Computed values

We ran PET-OMat-S (machine-learned potential) on Ta6AgAl (Pm-3) (-0.75% (001) biaxial strain) and found that its elastic strain energy is 2.234 meV atom⁻¹ and its direction-averaged in-plane stress σ_ip (positive for tension) is -2.684 GPa.
We ran PBEsol on TlAlCO (P6_3mc) and found that its ΔH_f is -0.2 eV atom⁻¹.